1. otherwise H-saturated Ge(001)(2×1), reaction SnCl2(g) → SnCl2* (addition to dangling bonds; the Sn atom bridges the two sites) at the two atoms of one dimer (bare Ge and bare Ge), 2.56 nm² cell: r²SCAN+rVV10 TS bond distance Sn-Ge, shorter of the two bonds formed in the reaction 2.78 Å, TS bond distance Sn-Ge, longer of the two bonds formed in the reaction 3.23 Å, lower bound on the imaginary vibrational wavenumber of the transition state 40 1/cm